MoCl5 adsorbed on a full inhibitor layer of ethanol (bound by EtOH + OH* → C2H5O* + H2O; 3.4 per nm²), less one molecule per cell, on amorphous WO3 with 4.1 OH per nm² (a model of tungsten's native oxide) (1.46 nm² cell) was studied in rev-vdW-DF2//r2SCAN+rVV10 (remark: not checked against measurements; one patch of a glass that a learned potential made), where its E_ads of the molecule (negative = bound) equals -0.86 eV.